First-principles data

orthorhombic Au₂CuAgIn₄Te₈ [Amm2, #38]
functional: MS-PBEl
average volume per atom: 32.6 Å3/atom

monoclinic La₄RhO₇ [C2/m, #12]
functional: HSE06
DOS within ~0.4 eV of EF: 0.151 states/eV per atom

Pt8Ge [I4/mmm]
functional: HSE06
remark: doubtful: it includes the strain energy of another functional's geometry
ΔHf: -0.17 eV per atom

orthorhombic Cs₂LiPO₄ [Cmc2₁, #36], platinum-on-lithium substitution, 1/4 substitution
functional: mTASK
net μ_spin per cell: 1 μ_B
largest local spin magnetic moment μ_spin: 0.753 μ_B